hafnon (HfSiO$_4$), complex formed by H in an interstitial position and H in an interstitial position, charge -2, C2 symmetry, atom: one of the defect's two H, with 2 Si as neighbours by DFT-r2SCAN -> ω$_E$ (stiffest axis, all other atoms clamped) 2052 1/cm, Einstein wavenumber along the intermediate principal axis (all other atoms fixed) 1358 1/cm, lowest principal Einstein frequency of the atom with the rest of the lattice held fixed 1015 1/cm
monoclinic HfO$_2$ in P2$_1$/c, No. 14, complex formed by Si on the Hf site and Sn on the Hf site, charge 0, C1 symmetry, atom: the defect's Si, with 4 O as neighbours by DFT-r2SCAN -> ω$_E$ (stiffest axis, all other atoms clamped) 640 1/cm, Einstein wavenumber along the intermediate principal axis (all other atoms fixed) 612 1/cm, lowest principal Einstein frequency of the atom with the rest of the lattice held fixed 506 1/cm
wurtzite AlN, complex formed by Be on the Al site and Mg on the Al site, charge 0, C1 symmetry, atom: the defect's Be, with 3 N as neighbours by HSE06 at r2SCAN's lattice -> ω$_E$ (stiffest axis, all other atoms clamped) 685 1/cm
α-quartz SiO$_2$ in P3$_2$21, No. 154, complex formed by Zr on the Si site and H in an interstitial position, charge +1, C1 symmetry, atom: the defect's H, with 1 O as neighbours by DFT-r2SCAN -> ω$_E$ (stiffest axis, all other atoms clamped) 3195 1/cm, Einstein wavenumber along the intermediate principal axis (all other atoms fixed) 1128 1/cm, lowest principal Einstein frequency of the atom with the rest of the lattice held fixed 621 1/cm
4H-SiC, complex formed by O on the C site and a Si-on-C antisite, 4H polytype, charge 0, C1 symmetry, atom: the defect's O, with 2 Si as neighbours by RPBE at r2SCAN's lattice -> ω$_E$ (stiffest axis, all other atoms clamped) 776 1/cm
β-Si3N4 in P63/m, P on Si's site next to P on Si's site, charge 0, Cs symmetry, atom: the defect's P, with 4 N as neighbours by DFT-r2SCAN -> ω$_E$ (stiffest axis, all other atoms clamped) 748 1/cm, Einstein wavenumber along the intermediate principal axis (all other atoms fixed) 591 1/cm, lowest principal Einstein frequency of the atom with the rest of the lattice held fixed 563 1/cm
diamond cubic Si, complex formed by a substitutional B impurity and Cu in an interstitial position, charge 0, C3v symmetry, atom: the defect's B, with 4 Si and 1 Cu as neighbours by DFT-r2SCAN (remark: further local modes may be missing) -> ω$_E$ (stiffest axis, all other atoms clamped) 665 1/cm, Einstein wavenumber along the intermediate principal axis (all other atoms fixed) 453 1/cm, lowest principal Einstein frequency of the atom with the rest of the lattice held fixed 451 1/cm
wurtzite GaN, complex formed by Fe on the Ga site and Si on the Ga site, charge +1, C1 symmetry, atom: the defect's Si, with 4 N as neighbours by DFT-r2SCAN -> ω$_E$ (stiffest axis, all other atoms clamped) 543 1/cm, Einstein wavenumber along the intermediate principal axis (all other atoms fixed) 538 1/cm, lowest principal Einstein frequency of the atom with the rest of the lattice held fixed 527 1/cm
monoclinic Ga$_2$O$_3$, complex formed by Hf on the Ga site and H in an interstitial position, charge 0, at a 6-fold site of Ga, Cs symmetry, atom: the defect's H, with 2 Ga, 1 Hf and 4 O as neighbours by DFT-r2SCAN -> ω$_E$ (stiffest axis, all other atoms clamped) 1508 1/cm, Einstein wavenumber along the intermediate principal axis (all other atoms fixed) 1261 1/cm, lowest principal Einstein frequency of the atom with the rest of the lattice held fixed 1123 1/cm
InGaZnO$_4$ in P2/m, No. 10, complex formed by Si on the Ga site and an O self-interstitial, Ga and Zn ordered in rows, charge -1, C1 symmetry, atom: the defect's O, with 1 Si, 1 Ga and 1 Zn as neighbours by DFT-r2SCAN -> ω$_E$ (stiffest axis, all other atoms clamped) 824 1/cm, Einstein wavenumber along the intermediate principal axis (all other atoms fixed) 558 1/cm, lowest principal Einstein frequency of the atom with the rest of the lattice held fixed 323 1/cm
alpha-Al$_2$O$_3$ in R-3c, No. 167, complex formed by C on the Al site and an O self-interstitial, charge -1, C1 symmetry, atom: the defect's O, with 1 C as neighbours by DFT-r2SCAN -> ω$_E$ (stiffest axis, all other atoms clamped) 1355 1/cm, Einstein wavenumber along the intermediate principal axis (all other atoms fixed) 545 1/cm, lowest principal Einstein frequency of the atom with the rest of the lattice held fixed 425 1/cm
zinc-blende Si$_{0.5}$Ge$_{0.5}$, B on the Ge site, an ordered alloy, charge -1, Td symmetry, atom: the defect's B, with 4 Si as neighbours by DFT-r2SCAN -> ω$_E$ (stiffest axis, all other atoms clamped) 544 1/cm, Einstein wavenumber along the intermediate principal axis (all other atoms fixed) 544 1/cm, lowest principal Einstein frequency of the atom with the rest of the lattice held fixed 544 1/cm
ordered Hf$_{0.5}$Zr$_{0.5}$O$_2$ in Pc, No. 7, complex formed by a missing O atom and H in an interstitial position, polar orthorhombic phase, Hf and Zr in alternate (001) planes, charge -3, at a 3-fold site of O, C1 symmetry, atom: the defect's H, with 2 Zr, 1 Hf and 1 O as neighbours by DFT-r2SCAN -> ω$_E$ (stiffest axis, all other atoms clamped) 1596 1/cm, Einstein wavenumber along the intermediate principal axis (all other atoms fixed) 1127 1/cm, lowest principal Einstein frequency of the atom with the rest of the lattice held fixed 771 1/cm
CuAu-type In$_{0.5}$Ga$_{0.5}$As, O on the As site, In and Ga in alternate (001) planes (the real alloy is mostly random), charge +1, Cs symmetry, atom: the defect's O, with 1 Ga and 2 In as neighbours by DFT-r2SCAN -> ω$_E$ (stiffest axis, all other atoms clamped) 434 1/cm, Einstein wavenumber along the intermediate principal axis (all other atoms fixed) 377 1/cm, lowest principal Einstein frequency of the atom with the rest of the lattice held fixed 222 1/cm
rutile TiO2 in P42/mnm, interstitial H next to interstitial H, charge +2, C1 symmetry, atom: the other of the defect's two H, with 1 O and 1 Ti as neighbours by DFT-r2SCAN (remark: the perfect host has unstable modes in r2SCAN) -> ω$_E$ (stiffest axis, all other atoms clamped) 3411 1/cm, Einstein wavenumber along the intermediate principal axis (all other atoms fixed) 1046 1/cm, lowest principal Einstein frequency of the atom with the rest of the lattice held fixed 733 1/cm
tungstenite (WS$_2$) in P6$_3$/mmc, No. 194, C on the S site, 2H polytype, at the measured lattice, charge 0, C3v symmetry, atom: the defect's C, with 3 W as neighbours by DFT-r2SCAN -> ω$_E$ (stiffest axis, all other atoms clamped) 652 1/cm, Einstein wavenumber along the intermediate principal axis (all other atoms fixed) 645 1/cm, lowest principal Einstein frequency of the atom with the rest of the lattice held fixed 624 1/cm
monoclinic ZrO2 in P21/c, N on O's site next to Si on Zr's site, charge +3, at a 3-fold site of O, C1 symmetry, atom: the defect's Si, with 4 O and 1 N as neighbours by DFT-r2SCAN -> ω$_E$ (stiffest axis, all other atoms clamped) 601 1/cm, Einstein wavenumber along the intermediate principal axis (all other atoms fixed) 541 1/cm, lowest principal Einstein frequency of the atom with the rest of the lattice held fixed 471 1/cm
sphalerite ZnSe, complex formed by N on the Se site and H in an interstitial position, charge 0, C3v symmetry, atom: the defect's H, with 1 N as neighbours by DFT-r2SCAN -> ω$_E$ (stiffest axis, all other atoms clamped) 3244 1/cm, Einstein wavenumber along the intermediate principal axis (all other atoms fixed) 790 1/cm, lowest principal Einstein frequency of the atom with the rest of the lattice held fixed 789 1/cm